The band of the O-H stretch of weakly hydrogen-bonded OH bonded to Si (the higher in wavenumber of 2 such; 2 modes per cell) at the reacting site before the step O-SiMe3* + AlMe3 → O-AlMe2* + SiMe4 (earlier: SiMe3(NMe2) binds at O-H and loses NMe2 as HNMe2) on α-cristobalite SiO2(101) with 4.9 single silanols per nm² (1.6 nm² cell) was studied in r²SCAN+rVV10, where its mean length of the stretching bonds equals 0.965 Å, its Cartesian force constant between the bond's two atoms (along the bond) equals 48.6 eV/Å² and its hydrogen-bond length from H to O equals 2.42 Å.